Simulation summary

1. BiCuTe2 (space group P3m1, #156): r2SCAN+rVV10 compression modulus 56 GPa
2. Pr2RuIrSi2 (space group P-4m2, #115): DFT-r2SCAN shear modulus 55 GPa, Young's modulus E 136 GPa
3. HfTa3C4 (space group Pm-3m, #221): DFT-r2SCAN line resistivity at 8 nm linewidth and 300 K (square cross-section, r2SCAN) 25.8 μΩ-cm
4. Be2Ge2SbP3 (space group C2, #5): DFT-HSE06 calculated band gap Eg 1.05 eV
5. Zr6PdBi2 (space group P-62m, #189): the Boltzmann equation for a metal (r2SCAN, scaled by Ziman's formula, with PBEsol's spin-orbit correction) ρph(77 K) from Ziman's formula (r2SCAN, with any SOC correction) 9.47 μΩ-cm
6. ThPdAl3 (space group I4mm, #107): DFT-r2SCAN heat of formation -0.74 eV/atom
7. Sr2Ge3O8 (space group C2/m, #12): TASK calculated energy difference ΔEg between the smallest direct and fundamental band gaps in TASK 0.36 eV
8. Nb5Al (space group Cmmm), (110) surface: DFT-r2SCAN work function Φ 4.17 eV
9. ferroelectric lithium tantalate, gap: HSE06, wavelength: 589, thickness: 500: r2SCAN with independent particles and HSE06's gap, at long wavelengths long-wavelength refractive index (IPA) 2.08, independent-particle birefringence Δn in the long-wavelength limit 0.022; vs measured: refractive index 2.175 (single crystal, at 589 nm), size of the birefringence 0.006 (single crystal, at 589 nm)
10. zinc-blende boron phosphide (space group F-43m, #216), element: P: r2SCAN, with a core hole average P 2p3/2 binding energy (core-hole method) 129.20 eV, ΔEB of P 2p3/2 (max − min over sites) 0.00 eV
11. Th4Si3S (space group I4/mmm, #139): G₀W₀@r2SCAN G0W0 quasiparticle lifetime of electrons 2 eV above the Fermi level 8.8 fs, G0W0 electron inelastic mean free path at 2 eV 1.5 nm, G0W0 electron inelastic mean free path at 5 eV 0.3 nm, hot-hole lifetime at 2 eV (G0W0) 4.7 fs, inelastic mean free path (IMFP) of 2 eV holes from G₀W₀ 1.73 nm
12. Pb2PtO4 (space group P42/mbc, #135), (210) face: DFT-r2SCAN (remark: perhaps lowered by a distortion) E_surf 0.49 J/m2
13. Mg2ZnTe3 (space group Cc): r2SCANh heat of formation -0.93 eV/atom
14. TaW7 (space group P4/mmm, #123), (101) face: r2SCAN+rVV10 E_surf 4.24 J/m2
15. Gd2Ni2Al (space group Immm, #71): DFT-r2SCAN mean atomic volume 19.0 Å^3/atom
16. TiMoB (space group Cmcm, #63): linear response in r2SCAN λe-ph 0.29
17. Mg2VO3 (space group P-3m1): DFT-r2SCAN heat of formation -2.73 eV/atom
18. LiHgVO4 (space group Cmcm, #63): r2SCAN+rVV10 D_calc 5.99 g/cm^3, formation energy with respect to competing phases 33 meV per atom, E_coh per atom 4.61 eV/atom
19. Nb2CuAl3 (space group R-3m): DFT-r2SCAN compression modulus 163 GPa
20. Cd2SiO4 (cadmium orthosilicate) (space group R-3, #148): DFT-HSE06 mean atomic volume 15.4 Å^3/atom
21. AgCuHgSiS4 (space group I-4, #82): DFT-r2SCAN D_calc 5.30 g/cm^3, formation energy with respect to competing phases 7 meV per atom, E_coh per atom 3.42 eV/atom
22. Sc3N2S (space group P63/mmc, #194): DFT-r2SCAN minimum over directions of the phonon-limited resistivity ρ at 300 K (r2SCAN, with SOC correction if any) 11.86 μΩ-cm
23. Ba4InSbO8 (space group Cmmm, #65): DFT-HSE06 calculated band gap Eg 4.22 eV
24. InAsSe (space group Pnma, #62): phonons at Γ and the response to a field (r2SCAN+rVV10) static dielectric constant εs (AMSET input) 12.5, ħω_po 22 meV